Computed values

RbCO2N4 [C2/c, no. 15]
functional: r²SCAN
strongest IR peak position: 1285 cm^-1
maximum IR mode intensity: 2357 km/mol
infrared intensity sum: 4740 km/mol
highest longitudinal-optic (LO) polar mode frequency: 1470 cm^-1

ScSbO4 [Cmmm]
functional: r²SCAN
strongest IR peak position: 392 cm^-1
maximum IR mode intensity: 2008 km/mol
infrared intensity sum: 5797 km/mol
highest longitudinal-optic (LO) polar mode frequency: 837 cm^-1

CsMnBi [P4/nmm]
functional: r2SCAN+rVV10 and PBEsol+U
strongest IR peak position: 147 cm^-1
maximum IR mode intensity: 185 km/mol
infrared intensity sum: 230 km/mol
highest longitudinal-optic (LO) polar mode frequency: 173 cm^-1

SnInF7 [P2_1/c, no. 14]
functional: r²SCAN
strongest IR peak position: 582 cm^-1
maximum IR mode intensity: 376 km/mol
infrared intensity sum: 2278 km/mol
highest longitudinal-optic (LO) polar mode frequency: 668 cm^-1